DFT results

LaAc2V2N6 (P4/nmm) by DFT (r2SCAN) → net spin moment 0.00 μB/atom
Zr₃Pt₂N₂ (R3̄m) by DFT (r2SCAN) → net spin moment 0.00 μB/atom
Mg₂B₂O₅ (P2₁/c) by DFT (r2SCAN) → net spin moment 0.00 μB/atom
ZrGe₂ (Cmmm) by DFT (r2SCAN) → net spin moment 0.00 μB/atom
CeIn₄Al₃(BO₃)₈ (R3̄) by hybrid DFT (HSE06) (remark: the magnetic order is undecided) → net spin moment 0.03 μB/atom
Y₅Co₄Ga₃ (Pm) by DFT (r2SCAN) → net spin moment 0.01 μB/atom
ZnTiN₂ (Cc) by r2SCAN+rVV10 → net spin moment 0.00 μB/atom
Li₈GeO₆ (P6₃cm) by DFT (r2SCAN) → net spin moment 0.00 μB/atom
TiNb13ReB30 (P-6m2) by DFT (r2SCAN) → net spin moment 0.00 μB/atom
RbNaTiGeO₅ (Aem2) by DFT (r2SCAN) → net spin moment 0.00 μB/atom
Co₂Rh (I4/mmm) by DFT (r2SCAN) → net spin moment 1.69 μB/atom
Li₂Ba₄Si₄O₁₂Te (I4̄2m) by DFT (r2SCAN) → net spin moment 0.00 μB/atom